First-principles data

* chlorinated m-HfO₂(1̄11) with 9.2 Cl/nm², ligand transfer Cl* + SiI(CH3)3 → I* + SiCl(CH3)3, which hands I to a top Hf atom (originally bonded to 4 O and 3 Cl), 1.31 nm² cell: RPBE//r²SCAN+rVV10 (remark: r2SCAN+rVV10 missed its lab check on barriers; a lower path may exist; includes a rearrangement after desorption; includes the strain of a crowded layer) Ea,overall (largest rise from any state to a later one, incl. desorption) 2.94 eV
* B4 zinc monoxide, Bi replacing Zn (Bi_Zn), charge +2, spin 1/2, about C3v symmetry, nucleus: Zn with 4 O at 1.93 to 2.08 Å, 2.08 Å from the atom with the most spin, mean of 3 alike: r²SCAN on HSE06 geometries (remark: the isotropic part lacks core polarization) a_iso(⁶⁷Zn) -4.36 MHz, b(⁶⁷Zn) (hyperfine convention A∥ = a + 2b) 0.57 MHz
* dissociation of adsorbed CH₂CCH into adsorbed CHCCH and H on the N/Ti-terminated TiN(100) surface: harmonic transition-state theory on r²SCAN+rVV10//rev-vdW-DF2 (remark: the same calculation in rev-vdW-DF2 missed its lab check on barriers) log10(k1/s⁻¹), forward step, T = 200 °C -6.1, log10(k1/s⁻¹), forward step, T = 300 °C -2.8, log10(k1/s⁻¹), forward step, T = 400 °C -0.5, base-10 logarithm of the per-site reverse rate constant in s⁻¹ at 300 °C and unit coverages 6.1
* bare AlN(10-10), surface N atom (bonded to 3 Al, and to Si of the adsorbate; 0.1 Å above the adsorbate-free surface's top heavy atom) beside reacted SiH3(NMe2) (split into C2H8NSi (on Al and N) and H (on Al)), coverage 1.08 per nm²: r²SCAN ΔSCF on r²SCAN+rVV10 geometries (remark: its lab check passed, but had no case like this; other products may be lower) N 1s core ionization energy (relative to the vacuum level of the surface with no adsorbate, calibrated using one experimental peak) 402.09 eV, nitrogen 1s core-electron binding energy shift (ΔCEBE) from the same level in the substrate 0.98 eV, initial-state N 1s chemical shift referenced to the substrate signal 0.70 eV, N 1s final-state shift vs. the substrate line 0.28 eV
* theta-aluminium oxide, Pd interstitial (Pdᵢ), in the lowest form on its migration path: r2SCAN (remark: not checked against measurements) minimum principal component of the elastic dipole tensor for q = 0 (positive = expansive) 14.7 eV, middle principal value of the elastic dipole tensor Pij at q = 0 (positive = expands the crystal) 25.6 eV, maximum eigenvalue of the elastic dipole tensor Pij for q = 0 (positive = expansive) 26.7 eV
* β-phase Ga₂O₃ (010) facet with a hydroxyl layer of 5.8 terminally bound and 5.8 bridge-bonded OH per nm², surface O atom (bonded to H and Ga, and to Sn of the adsorbate; donating an H bond to O; 0.4 Å below the adsorbate-free surface's top heavy atom; one of 2 alike) beside the adsorbed product of the step O-H* + O-Sn(NMe2)3* → (O)2Sn(NMe2)2* + HNMe2 (earlier: Sn(NMe2)4 binds at O-H and loses NMe2 as HNMe2), coverage 0.73 per nm²: r²SCAN+rVV10 (remark: the product may have lower forms) oxygen–hydrogen bond length 0.97 angstrom, oxygen–gallium bond length 1.94 angstrom, substrate–adsorbate bond distance d(O–Sn) 2.09 angstrom, H-to-acceptor separation in the H bond donated to oxygen 1.93 angstrom
* Al(CH3CH(CH2)CH3)I2 adsorbed on Al/Cu-terminated θ-CuAl2(101): detailed balance with unit sticking on optB88-vdW//rev-vdW-DF2 (remark: the same calculation in rev-vdW-DF2 missed its lab check on binding energies; some starts fell apart, so it may be short-lived) desorption rate constant at 200 °C, log10(k/s⁻¹) -2.6, desorption rate constant at 300 °C, log10(k/s⁻¹) 0.9, desorption rate constant at 400 °C, log10(k/s⁻¹) 3.4
* hexagonal TaN (tantalum(III) nitride) (P6̄m2), vacancy-assisted Zn migration, on N's site, paired with a vacancy of N: r2SCAN (remark: this method missed its lab check; may not be converged with the cell's size) activation energy of diffusion at a fixed vacancy concentration 2.81 eV
* bare monoclinic WO3(001), etch step COF2(g) → COF (on 1 O) + F (on 1 W) (COF2 breaking its C-F bond), 1.08 nm² cell: RPBE//r²SCAN+rVV10 (remark: not checked against measurements) reaction energy from the separated reactants to the product 0.47 eV
* hexagonal VSi₂ (vanadium disilicide) (P6₂22), B interstitial (Bᵢ): r2SCAN (remark: not checked against measurements) relative formation energy of B (most stable site = 0) under extreme Si-rich conditions, at which a native defect forms at no energy cost 0.45 eV
* non-crystalline In-Ga oxide of metal composition In:Ga = 1:2, O atom (neighbours Ga at 1.86 Å (which has 5 O), In at 2.09 Å (5 O), In at 2.10 Å (5 O)), defect-free, quenched sample 3, 1 eV broadening, energy scale calibrated to ZnO's measured peak: r²SCAN with half a core hole (remark: not checked against measurements; a learned potential made the glass) oxygen K-edge photoabsorption cross section at peak 1 of 4 0.63 Mb, σ_abs at O K-edge peak 2 of 4 1.12 Mb, O K-edge NEXAFS cross section at the 3rd of 4 maxima 0.93 Mb, σ_peak (O K-edge, peak 4 of 4) 0.44 Mb
* gaseous GeH2I2, name: diiodogermane: G0W0@ωB97X-D3(BJ)//ωB97X-D3(BJ) ionisation energy of occupied level 7, counted from the highest, degenerate levels grouped 18.1 eV
* lanthanum- and potassium-codoped perovskite BaTiO₃, 1 La and 1 K for Ba per 8 formula units, lowest arrangement found, stress-free, space group Cm: HSE06 on r²SCAN+rVV10 geometries (remark: not checked against measurements) calculated band gap Eg 3.76 eV
* silicon nitride wet-etch step in which aqueous H₃O⁺ breaks the Si-N bond of the model cluster Si(OH)₃-NHSiH₃ by acid hydrolysis, 1 further explicit water, etchant at 1 mol/L, associative path: ωB97M-V/SMD//B3LYP-D4 (remark: this method missed its lab check; with so few waters the barrier may be far off; ωB97M-V's Si-N barriers are far below those from measured etch rates) gas-phase electronic term ΔE‡_gas of the Gibbs energy of activation at 25 °C -109.8 kJ mol⁻¹, continuum solvation component of the Gibbs free energy barrier at 25 °C 86.9 kJ mol⁻¹, zero-point vibrational energy (ZPVE) contribution to the Gibbs energy of activation at 25 °C 5.7 kJ mol⁻¹, ΔH_therm contribution to ΔG‡(25 °C) 0.9 kJ mol⁻¹, activation entropy term −TΔS‡ at 25 °C 40.1 kJ mol⁻¹
* clean Pt(111), C atom (in C11H10Co2O5; bonded to O and Co; C-O 1.14 Å, C-Co 1.72 Å) of the adsorbed product of the step CCTBA → CO* + C11H10Co2O5* (CCTBA dissociates at its Co-C bond), coverage 0.94 per nm²: RPBE ΔSCF on r²SCAN+rVV10 geometries (remark: not checked against measurements; the program warned about the relaxation's electronic state; the product may have lower forms) core-level C 1s binding-energy shift (relative to C bonded to O and Co in gaseous CCTBA, a mean over 6 such atoms, after adding the adsorbate-free surface's work function) -1.39 eV
* decomposition of SiH₂I₂* to SiHI₂* + H* over silicon-terminated NiSi₂(111) with preadsorbed chlorine (8.7 atoms/nm²), 1.15 nm² cell: rev-vdW-DF2 (remark: this method missed its lab check on clean surfaces' barriers; the surface itself rearranges; the layer rearranges into a higher form than its reference, and a lower one may exist) forward activation barrier from the adsorbed reactant 2.11 eV, transition-state energy relative to the gas-phase reactant 1.74 eV, TS energy shift, covered minus clean surface, gas-referenced 1.61 eV
* α-quartz silicon(IV) oxide (P3₂21), missing O atom next to a missing O atom (V_O–V_O), net spin 1 μB at charge +1 and 0 μB at charge 0, in a metastable form at charge +1: HISS (remark: one charge is never the lowest (negative U); such values missed their lab check) reorganization energy in charge state +1, from the optimized geometry of charge state 0 1.84 eV, HR factor, q = +1, starting at the q = 0 geometry 38, effective harmonic phonon energy of the q = +1 potential energy curve in the +1/0 configuration coordinate diagram 42 meV, reorganization energy in charge state 0, from the optimized geometry of charge state +1 2.39 eV, HR factor, q = 0, starting at the q = +1 geometry 37, effective harmonic phonon energy of the q = 0 potential energy curve in the +1/0 configuration coordinate diagram 60 meV
* interstitial carbon near the interfaces of SiO₂ with the two polar faces of 4H-SiC (model 3), 0.6 Å into the amorphous SiO2 from interface 2, the C face, (000-1), of 4H-SiC against SiO2, bonded to 1 C + 1 O at charge +2, bonded to 1 C + 1 H + 1 O + 1 Si at charge -2: HSE06 (remark: one site in one model; a charge may be bound only by the small cell) total spin moment in charge state -1 1 Bohr magnetons, d_min of the C atom (bond to O, q = -1) 1.273 angstrom, partial charge of the carbon atom from intrinsic atomic orbitals, charge state -1 -0.14 e, largest Hirshfeld atomic magnetic moment, on C, in charge state -1 0.25 Bohr magnetons
* W_Zn with added H near the a-HfO₂/a-InGaZn₄O₇ interface, 2.7 Å into the amorphous InGaZn4O7 from interface 1: TASK (remark: one site in one model; shallow levels aren't counted; includes a wider rearrangement of the stack; its depth differs with its charge) q(EF = E_VBM), a-InGaZn₄O₇ 5 e, equilibrium charge state at EF = EC in a-InGaZn₄O₇ 2 e
* vacancy-compensated Er-doped ZrO₂ (monoclinic, P21/c) with 6.25% Er on cation sites and 1.56% vacancies on O sites, clamped to the polar phase's (001) plane at 0% biaxial strain, in its own lowest orientation, one quasi-random Zr30Er2O63 cell: r²SCAN+rVV10 (remark: not checked against measurements) relative energy (polar Pca2_1 film = 0) -19.8 meV per formula unit
* tetragonal (P42/nmc) HfO2 with Sn on 6.25% of the cation sites, clamped to the polar phase's (001) plane at 0% biaxial strain, in its own lowest orientation, one quasi-random Hf30Sn2O64 cell: r²SCAN+rVV10 (remark: the tetragonal cell is distorted, and is tetragonal only on average) cell volume normalised by the number of cation sites 33.34 Å³, mean in-plane stress (tensile positive) -1.2 GPa
* NbC (Fm-3m), interstitial Ir: r2SCAN (remark: not checked against measurements; it pushes an atom of C off its site) E_sol(Ir) vs. bulk Ir 7.91 eV
* H/Si(100)-(2×1) at 1 ML coverage (one H on each dimerized Si), band of the rock of CH3 bonded to Si (mixed with the antisymmetric Si-C stretch of CH3 bonded to Si; the 2nd highest in wavenumber of 3 such; 2 modes per cell) at the reacting site after the step Si-H* + SiMe3(NMe2) → Si-SiMe3* + HNMe2, 1.2 nm² cell: PBEsol (remark: not checked against measurements; the product may have lower forms) IR intensity per cell from the dynamic dipole normal to the surface 1.4 km/mol
* the reaction MoO(NH3)Cl4* → MoO(HCl)(NH2)Cl3* on Mo/N-terminated β-Mo2N(001): rev-vdW-DF2 (remark: this method puts whole depositions too far uphill) energy change of the surface reaction, each species adsorbed on its own 1.52 eV
* superlattice built from repeated rutile TiO₂/SnO₂ (101) bilayers, 3 and 1 cation planes in turn, stress-free, space group P21/c, the ideal rutile cell's axes: LDA (remark: not checked against measurements; the rutile cell can't hold a distortion that may lower it; functionals disagree on whether it's polar; undoped rutile TiO2 comes out much too soft) ionic dipole moment per unit volume from formal charges 0.0 μC/cm²
* wurtzite GaN (P63mc), As on N's site next to B on Ga's site, charge 0, Cs symmetry, local vibrational mode: the 4th highest of 5, in a phonon gap: r2SCAN (remark: its lab check passed, but had no case like this) Δω_harm (¹¹B→¹⁰B at defect B) 4.6 cm^-1
* non-crystalline In-Zn oxide of metal composition In:Zn = 1:2, Zn atom (bonded to 5 O; to 4 O without the defect; 3.74 Å from the defect) at interstitial H (charge -1; as H on metal; nearest metals Zn at 1.8 Å, In at 2.0 Å, In at 2.1 Å, Zn at 2.9 Å and Zn at 2.9 Å): r2SCAN (remark: not checked against measurements; a learned potential made the glass; usually not the lowest form at this charge; includes a lasting rearrangement of the glass; without the cell's charged background, about 0.2 eV higher per unit of positive charge; with the core hole its sign may differ) initial-state contribution to the Zn 1s binding energy shift from the average over Zn atoms in the defect-free film -0.09 eV, initial-state Zn 1s core-level binding energy shift relative to the same atom in the defect-free structure 0.13 eV
* hydrogenated amorphous Si network (H₁₂Si₁₀₈) in which 10% of the atoms are H, reaction Si-Si + HCl → Si-Cl + H-Si of one molecule with one Si-Si bond, at one 2.43 Å bond picked for a low product, with the attacked Si bonded to 4 Si, and the leaving Si to 4 Si at angles of 62°, 91° and 119° to the bond: rev-vdW-DF2 on r²SCAN+rVV10 geometries (remark: the same calculation in r2SCAN+rVV10 missed its lab check on reaction energies; a learned potential made the glass; some cells of the glass have a lower form; the molecule falls apart with no barrier) energy of reaction from the separated gas molecule and glass, negative when energetically favored -1.64 eV
* solute SiF₃-CH₂Si(OH)₃ in liquid H2O, before any attack on the bond shown by the dash: ωB97M-V/SMD//B3LYP-D4 Wiberg bond order between the central Si and the leaving C 0.82, charge of the central Si in Knizia's intrinsic atomic orbital scheme 2.04 e, intrinsic atomic orbital (IAO) charge of the departing carbon -1.23 e, HOMO level -11.452 eV, LUMO level (possibly a diffuse orbital) 0.594 eV
* gas-phase ion-pair formation e⁻ + Pt(CO)2(CNMe) → Pt(CO)(CNMe)⁻ + CO⁺ + e⁻, CNMe: methyl isocyanide: CCSD(T)//ωB97X-D3(BJ) (remark: not checked against measurements) thermochemical threshold at 0 K 14.11 eV
* non-crystalline Ga-Zn oxide of metal composition Ga:Zn = 1:2, O atom (neighbours Ga at 1.80 Å (which has 4 O), Zn at 1.91 Å (4 O), Zn at 1.92 Å (4 O)), defect-free, quenched sample 5, 1 eV broadening, energy scale calibrated to ZnO's measured peak: r²SCAN with a full core hole (remark: such values missed their lab check; a learned potential made the glass) photon energy at which the O K-edge absorption cross section first reaches 0.25 Mb 532.13 eV, centre of gravity of the oxygen K-edge X-ray absorption spectrum over 528–548 eV 539.09 eV, O K-edge XANES peak energy (peak 1 of 3) 533.9 eV, energy of the 2nd of 3 maxima in the oxygen K-edge X-ray absorption spectrum 537.9 eV, oxygen K-edge NEXAFS peak position (3rd peak out of 3) 542.1 eV
* Ir(111), with a quarter layer of O in fcc hollows (2×2), surface Ir atom (bonded to O and 9 Ir, and to Sn of the adsorbate; 1.2 Å below the adsorbate-free surface's top heavy atom; one of 3 alike) beside reacted SnCl4 (split into ClSn (on Ir) and 3 × Cl (on Ir)), coverage 0.98 per nm²: r²SCAN on r²SCAN+rVV10 geometries (remark: other products may be lower) atoms-in-molecules (AIM) charge on Ir in the ground state 0.10 e, net Bader charge of the core-ionized iridium atom, core-hole charge included -0.05 e